At the vdW-DF3-opt1 level, tetragonal Ba2GaOSr (space group P4/mmm) shows a density of states N(E) averaged over approximately EF ± 0.4 eV of 0.661 states/eV per atom.
At the r2SCAN meta-GGA level, a neutral arsenic vacancy defect in hexagonal AsCaPt (space group P-6m2) (supercell of 24 atoms) (remark: doubtful) shows a density of states N(E) averaged over approximately EF ± 0.4 eV of 0.447 states/eV per atom.